First-principles data

Calculations on Rh₃Ni₃Ag₂Al₈ in P4/mmm with PET-OMat-S (machine-learned potential) yield a formation energy of -0.6 eV per atom.